the reaction SiI* + H* → HI* + Si* on Mo/Si-terminated tetragonal MoSi2(110) was studied in harmonic transition-state theory on rev-vdW-DF2 (remark: this method missed its lab check on barriers; no saddle was found on the path), where its log10 of the forward rate constant in s⁻¹ (200 °C, per site at unit coverages) equals -3.4, its log10 of the forward rate constant in s⁻¹ (300 °C, per site at unit coverages) equals -0.3, its log10 of the forward rate constant in s⁻¹ (400 °C, per site at unit coverages) equals 1.9 and its log10 of the backward rate constant in s⁻¹ (300 °C, per site at unit coverages) equals 7.0. Within rev-vdW-DF2//r2SCAN+rVV10, the ligand transfer O* + COCl2 → O-COCl* + Cl*, which hands Cl to a top Si atom (originally bonded to 4 O) on amorphous SiO₂ with 1.4 free OH per nm² (1.45 nm² cell) (remark: not checked against measurements; one patch of a glass that a learned potential made; the site is in a strained three-membered ring; the surface is metastable, as it has a lower form) is found to have an adsorption energy before reaction (negative if bound) of -0.46 eV, a reaction energy (from the separated reactants to the product) of -1.16 eV and a reaction energy (from the separated reactants to the product, at the best site found) of -1.42 eV. The Mg_C defect in cubic diamond (C) (net spin 3 μB at charge +1 and 2 μB at charge 0) was studied in HSE06 + one-dimensional multiphonon theory (remark: other routes probably dominate; such values missed their lab check badly, and real capture can be far faster), where its direct multiphonon capture cross-section at 300 K (hole capture at charge 0) equals 6e-23 cm², its direct multiphonon capture cross-section at 150 K (hole capture at charge 0) equals 6.3e-23 cm², its direct multiphonon capture cross-section at 450 K (hole capture at charge 0) equals 1e-22 cm², its direct multiphonon capture coefficient at 300 K (hole capture at charge 0) equals 9e-16 cm³/s and its activation energy of the capture cross-section near 300 K (hole capture at charge 0) equals 0.02 eV. Within r2SCAN on r2SCAN+rVV10 geometries, a surface Ir atom (bonded to 9 Ir, and to Ta of the adsorbate; 0.1 Å above the adsorbate-free surface's top heavy atom) beside intact adsorbed Ta(NtBu)(NEt2)3 on pristine iridium (111) substrate (coverage 0.63 per nm²) is found to have a Bader charge of Ir (ground state) of -0.39 e and a Bader charge of Ir (with the core hole, counting its charge) of -0.51 e. Within optB88-vdW//rev-vdW-DF2, the cyclo[CH₂CH₂CHCHCH](ad) → HCp(ad) + H(ad) step on the mixed Al/Ru termination of RuAl(110) (remark: the same calculation in rev-vdW-DF2 missed its lab check) is found to have an activation barrier from the adsorbed reactant of 0.17 eV. An O atom (bonded to 4 Zn; 2.94 Å from the defect) at an O vacancy (charge 0; the missing O was bonded to 2 Ga and 2 Zn; nearest metals Ga at 1.5 Å, Ga at 1.6 Å, Zn at 2.5 Å, Zn at 2.8 Å and Zn at 3.3 Å) in amorphous In-Ga-Zn-O (In:Ga:Zn = 1:1:4) was studied in HSE06 on r2SCAN geometries (remark: such values missed their lab check; a learned potential made the glass; includes a lasting rearrangement of the glass; the sign means little, as η is near 1), where its quadrupole coupling C_Q of ¹⁷O equals -2.18 MHz. gaseous Mg(NH2)(NHtBu) (name: amido(tert-butylamido)magnesium) was studied in CCSD(T)//ωB97X-D3(BJ) (remark: not checked against measurements), where its vertical ionization energy equals 7.86 eV, its adiabatic ionization energy equals 7.59 eV, its adiabatic electron affinity equals 0.29 eV and its anion vertical detachment energy equals 0.86 eV. oxygen vacancy (V_O) in the vicinity of the HfO₂/Si(001) interface (1.1 Å into the amorphous HfO2 from interface 1, the upper (001) face of Si against HfO2, total charge 0, reaction: the O vacancy + H2 → 2 H on its cations) was studied in HISS + transition-state theory with a kT/h prefactor (remark: one path at one site in one model; the bonds that change differ from those named; an end point may not be fully relaxed; more than one step, with one saddle converged; the path dips below its end; not checked against measurements), where its log10 of the zero-point-corrected reverse rate per second (at 125 °C) equals -1.0 and its log10 of the zero-point-corrected reverse rate per second (at 400 °C) equals 4.9.